DFT results

hybrid DFT (HSE06) gives the (100) facet of tetragonal NiSr2O3Cl (P4/nmm) (5.7 Å thick film) a magnetic moment of 0.16 μB/atom.
rVV10 predicts that monoclinic Al3B5N5P3 (Cm) has an electron effective mass of 0.97 m_e.